Calculated properties

| Formula | Space group | System | Functional | Remark | Result |
|---|---|---|---|---|---|
| MgZn7Se8 | F-43m | Pt on Zn's site, an ordered alloy, on the 4b site with 4 Se neighbours at a mean 2.47 Å | HSE06 | - | spectral width of the emission at T = 300 K (h⁺ capture, initial q = -1) 0.26 eV |
| ordered Sc₀.₁₂₅Al₀.₈₇₅N | Cm, no. 8 | Ce_Sc defect, alloy with an ordered atomic arrangement | DD-RSH-CAM | not checked against measurements | spectral width of the emission at T = 300 K (h⁺ capture, initial q = 0) 0.69 eV |